Computed values

AlCr₃VS₈ (R3m) was studied in r²SCAN, where its magnetic moment equals 0.00 μB/atom.